DFT results

compound, space group, method, remark, result
trigonal TeSe2, P3_1, G₀W₀@HSE06 with spin-orbit coupling, -, "E_inv (G0W0, negative for inverted bands) 1.20 eV"
monoclinic Cu2ZnNiO5, P2/m, r2SCAN+U, the magnetic order is undecided, maximum atomic magnetic moment μ_max 1.65 μ_B; magnetisation μ_0M 0.07 T; ferromagnetic stabilization energy relative to the lowest competing magnetic order -51 meV per magnetic atom